DFT results

formula	space group	functional	remark	result
Sr2MnScSe5	Cmc21	r2SCAN+rVV10	-	volume 25.4 Å3/atom
Sr3PtZn	P21/m	r²SCAN	-	volume 34.2 Å3/atom
Sc5Cu4Ag	P4/mmm	r²SCAN	-	interband imaginary permittivity ε″ at 3 eV 8.0; interband imaginary permittivity ε″ at 5 eV 7.6
ZrRh	Cmcm	r²SCAN	-	zirconium 4d density of states at the Fermi energy per eV per zirconium atom 0.36; rhodium 4d density of states at the Fermi energy per eV per rhodium atom 0.22
ScPSe2S2	P-1	r2SCAN+rVV10	-	second-order elastic constant C24 -0.6 GPa; second-order elastic constant C25 -0.2 GPa; second-order elastic constant C26 2.2 GPa; second-order elastic constant C34 4.6 GPa; second-order elastic constant C35 -0.2 GPa; second-order elastic constant C36 0.4 GPa
CaIrGa2Al2	Pmma	r²SCAN	-	Bader partial charge averaged over Ca sites 1.36 e; Bader partial charge averaged over Ir sites -3.62 e; Bader partial charge averaged over Ga sites -0.28 e; Bader partial charge averaged over Al sites 1.41 e
SrCaIn4O8	R3m	r2SCAN shifted to the HSE06 gap	-	ordinary index no at 589 nm (E ⊥ c) 2.05; index of refraction for c-polarized light (589 nm) 2.04
SrMg2Au2In	P-3m1	r²SCAN	metallic, and in good metals electrons carry most of the heat	bulk/shear modulus ratio 2.09; vl 3.32 km/s; transverse elastic wave velocity vt 1.80 km/s; mean sound speed 2.00 km/s; TD 209 K; theoretical minimum κL 0.47 W/m-K